Simulation summary

- monoclinic Zn7Sb2O12 (C2/c, no. 15): r²SCAN + spin-orbit coupling valence spin splitting 0.00 meV, valence spin splitting coefficient α 0.00 eV Å, conduction spin splitting 0.00 meV, conduction spin splitting coefficient α 0.00 eV Å